Simulation summary

## cubic perovskite KMgF3 (space group Pm-3m)
DFT-PBE results
energy of formation: -3.3 eV per atom